1. amorphous In-Ga-Zn oxide (In:Ga:Zn = 5:1:6), Zn atom (bonded to 4 O at 1.90 to 2.04 Å) (the lower in coupling of 2 such), defect-free, quenched sample 4: HSE06 on r2SCAN geometries (remark: such values missed their lab check; a learned potential made the glass) ⁶⁷Zn C_Q -21.8 MHz
2. amorphous InGaZnO_x (In/Ga/Zn molar ratio 1/4/1), Zn atom (bonded to 5 O; 3.83 Å from the defect) at an O vacancy holding two H (charge 0; as two H on metals; the missing O was bonded to 3 Ga; nearest metals Ga at 1.8 Å, Ga at 2.0 Å, Ga at 2.4 Å, Ga at 2.8 Å and Zn at 3.2 Å): r²SCAN (remark: such values missed their lab check; a learned potential made the glass) ⁶⁷Zn C_Q -8.3 MHz, electric-field-gradient (EFG) asymmetry η 0.22
3. amorphous InGaZnO_x (In/Ga/Zn molar ratio 3/1/2), Zn atom (bonded to 5 O; 2.29 Å from the defect) at interstitial H (charge +1; as a hydroxyl; nearest metals Zn at 2.3 Å, Zn at 2.3 Å, Zn at 2.5 Å, In at 2.6 Å and In at 2.7 Å): LAK on r2SCAN geometries (remark: such values missed their lab check; a learned potential made the glass) ⁶⁷Zn C_Q -13.8 MHz
4. a-InGaZnO4 (cooling rate 270 K/ps), Zn atom (bonded to 4 O at 1.89 to 2.14 Å), pristine structure from quench run 2: HSE06 on r2SCAN geometries (remark: such values missed their lab check; a learned potential made the glass) ⁶⁷Zn C_Q 26.5 MHz
5. amorphous Ga-Zn oxide (Ga:Zn = 1:5), Zn atom (with a share of the trapped electrons; neighbours O at 1.94 and 2.00 Å; nearest metal Zn at 2.43 Å; 2.22 Å from the defect) at an O vacancy holding one H (charge -1; as H on metal; the missing O was bonded to 4 Zn; nearest metals Zn at 1.7 Å, Zn at 2.1 Å, Zn at 2.2 Å, Zn at 2.7 Å and Ga at 3.1 Å): HSE06 on r2SCAN geometries (remark: such values missed their lab check; a learned potential made the glass; it may ionize in a larger cell; metals trap two of the electrons, and in HSE06 such forms are almost never as stable as charge +1) ⁶⁷Zn C_Q 41.1 MHz, electric-field-gradient (EFG) asymmetry η 0.37
6. amorphous InGaZnO_x (In/Ga/Zn molar ratio 1/1/2), Zn atom (bonded to 4 O; 3.74 Å from the defect) at interstitial H (charge -1; as H on metal; nearest metals Zn at 1.7 Å, Ga at 1.7 Å, Zn at 2.9 Å, Zn at 3.0 Å and In at 3.3 Å): r²SCAN (remark: such values missed their lab check; a learned potential made the glass; usually not the lowest form at this charge; includes a lasting rearrangement of the glass) ⁶⁷Zn C_Q -15.4 MHz, electric-field-gradient (EFG) asymmetry η 0.81
7. amorphous In-Ga-Zn oxide (In:Ga:Zn = 1:3:6), Zn atom (bonded to 4 O; 3.70 Å from the defect) at interstitial H (charge -1; as a hydroxyl; nearest metals Zn at 2.4 Å, Zn at 2.5 Å, Zn at 2.6 Å, Ga at 2.6 Å and Zn at 3.0 Å): r²SCAN (remark: such values missed their lab check; a learned potential made the glass; metals trap two of the electrons, and in HSE06 such forms are almost never as stable as charge +1; includes a lasting rearrangement of the glass) ⁶⁷Zn C_Q -13.9 MHz, electric-field-gradient (EFG) asymmetry η 0.55
8. amorphous In-Ga-Zn oxide (In:Ga:Zn = 2:1:1), Zn atom (bonded to 4 O at 1.93 to 2.07 Å), defect-free, quenched sample 6: LAK on r2SCAN geometries (remark: such values missed their lab check; a learned potential made the glass) ⁶⁷Zn C_Q -16.1 MHz
9. amorphous In-Ga-Zn oxide (In:Ga:Zn = 3:1:1), Zn atom (bonded to 4 O at 1.90 to 2.04 Å), defect-free, quenched sample 1: r²SCAN (remark: such values missed their lab check; a learned potential made the glass) ⁶⁷Zn C_Q 28.1 MHz, electric-field-gradient (EFG) asymmetry η 0.72
10. amorphous indium zinc oxide with an atomic In:Zn ratio of 1:3, Zn atom (bonded to 4 O; 3.73 Å from the defect) at an O vacancy (charge 0; the missing O was bonded to 1 In and 3 Zn; nearest metals In at 1.7 Å, Zn at 1.8 Å, Zn at 1.9 Å, Zn at 2.3 Å and Zn at 3.4 Å): LAK on r2SCAN geometries (remark: such values missed their lab check; a learned potential made the glass) ⁶⁷Zn C_Q 29.7 MHz
11. amorphous InGaZnO_x (In/Ga/Zn molar ratio 1/1/4), Zn atom (bonded to 4 O; 3.96 Å from the defect) at an O vacancy (charge 0; the missing O was bonded to 4 Zn; nearest metals Zn at 1.7 Å, Zn at 1.9 Å, Zn at 1.9 Å, Zn at 3.0 Å and In at 3.4 Å): LAK on r2SCAN geometries (remark: such values missed their lab check; a learned potential made the glass) ⁶⁷Zn C_Q 23.5 MHz
12. amorphous InGaZnO_x (In/Ga/Zn molar ratio 2/2/1), Zn atom (bonded to 4 O at 1.94 to 2.10 Å), pristine structure from quench run 1: LAK on r2SCAN geometries (remark: such values missed their lab check; a learned potential made the glass; the sign means little, as η is near 1) ⁶⁷Zn C_Q -12.0 MHz